DFT results

## one In atom on free-standing monolayer 1T-HfS2 with two S vacancies, one in each face and as close as they can be, where it lands
r2SCAN+rVV10 results
shortest In-S distance: 3.05 Å

## amorphous In-Zn-O with In:Zn = 1:3, In atom (bonded to 6 O; 3.97 Å from the defect) at an O vacancy holding two H (charge +2; as one H on metal and a hydroxyl; the missing O was bonded to 3 In and 1 Zn; nearest metals Zn at 1.7 Å, In at 2.0 Å, In at 2.6 Å, In at 3.0 Å and In at 3.6 Å)
DFT (r2SCAN) results
remark: such values missed their lab check, which had only other elements; a learned potential made the glass
quadrupole coupling C_Q of ¹¹⁵In: 211 MHz
field-gradient asymmetry η: 0.49

## the reaction Ti(N(CH3)2)3* → Ti(N(CH3)2)2* + N(CH3)2* on Si/Ti-terminated C54-TiSi2(131) (axes a < b < c)
RPBE//rev-vdW-DF2 results
activation barrier from the adsorbed reactant: 1.05 eV

## a-Al₂O₃/a-InGaZnO₄ stack, Al atom (bonded to 4 O at 1.76 to 1.83 Å; 2.7 Å from the defect's centre; 1.7 Å into the amorphous Al2O3 from the interface) at an O vacancy with added N (charge +4; spin moment 1 μB; 0.4 Å into the amorphous Al2O3 from the interface) in a stack
PBEsol ΔSCF on HSE06 geometries results
remark: atoms' shifts narrowly missed their lab check; one small model of the interface; the mean of any spin-split line; includes a wider rearrangement of the stack; an unsure alignment; atoms move off their sites; the passivant doesn't stay bonded at the defect; the frozen core made Al's shifts 12% off in test molecules
core-level Al 2p binding-energy shift (relative to the same atom without the defect): 1.78 eV